First-principles data

Formula; Symmetry; Theory; Remark; Result
monoclinic MnSbS₂; #13; DFT-r2SCAN; -; Fermi-level DOS including spin-orbit effects 0.27 per eV per atom
orthorhombic Nb₅MnRu₆; #71; DFT-r2SCAN; -; largest magnetic moment from the spin density integrated over an atomic sphere 3.96 μ_B
triclinic LaAu₆Al₃; #1; DFT-r2SCAN; -; ρλ product along the least favorable axis 30.8 ×10⁻¹⁶ Ω m²
tetragonal In₁₂Sn₃Bi; #123; DFT-r2SCAN; -; "σ_abs/V for a small spherical nanoparticle in water at λ = 400–700 nm 5.0 μm²/μm³; σ_abs/V for a small spherical nanoparticle in water at λ = 700–1350 nm 1.5 μm²/μm³"
orthorhombic CdPaI₂F₆; #65; r2SCAN+rVV10; -; "average volume of cadmium atoms by Bader partitioning 16.8 Å3; average volume of protactinium atoms by Bader partitioning 15.9 Å3; average volume of iodine atoms by Bader partitioning 40.9 Å3; average volume of fluorine atoms by Bader partitioning 17.2 Å3"
Ba5In4Te4S7; Imm2; r2SCAN+rVV10 shifted to the HSE06 gap; -; "a-axis refractive index at 589 nm 2.80; refractive index n along [010] at λ = 589 nm 2.63; refractive index for 589 nm light polarised parallel to the c-axis 2.61"
orthorhombic Nb₃O₈; #51; DFT-r2SCAN; -; mean atomic volume 13.5 Å³/atom
orthorhombic LaCu₄Ga; #65; DFT-r2SCAN; -; "σ_abs/V for a small spherical nanoparticle in water at λ = 400–700 nm 25 μm²/μm³; σ_abs/V for a small spherical nanoparticle in water at λ = 700–1350 nm 3.7 μm²/μm³"
tetragonal YbF₂; #136; DFT-r2SCAN; -; "bare conduction-electron plasma energy Ep 1.66 eV; ħω of the lowest plasmon 1.10 eV; optical transparency window width ΔE above the plasmon 1.16 eV; solar absorptance at zero transmittance 83 %; luminous transmittance T_lum for a 10 nm thin film 88 %; hyperbolic window width 0.00 eV"
Cu2V2O7; Fdd2; DFT-r2SCAN; -; "average volume of copper atoms by Bader partitioning 10.4 Å3; average volume of vanadium atoms by Bader partitioning 7.5 Å3; average volume of oxygen atoms by Bader partitioning 15.0 Å3"
Y5ZnS4; I4/m; DFT-r2SCAN; metallic, and in good metals electrons carry most of the heat; "Pugh's ratio B/G 1.60; longitudinal elastic wave velocity (vl) 5.66 km s⁻¹; transverse acoustic velocity 3.31 km s⁻¹; Debye sound velocity vD 3.67 km s⁻¹; Debye temperature θD 390 K; theoretical minimum κL 0.87 W m⁻¹ K⁻¹"
orthorhombic MgAg₃Ga₆; #36; DFT-r2SCAN; -; formation enthalpy 0.05 eV/atom